First-principles data

In4CdAs4Se [R3m, rhombohedral] by hybrid DFT (HSE06) -> calculated minimum vertical gap between the valence and conduction bands 0.37 eV
bixbyite In2O3, no spin by r2SCAN+rVV10 -> calculated minimum vertical gap between the valence and conduction bands 1.65 eV [expt.: In2O3 (cubic, Ia-3): band gap 2.8 eV (direct)]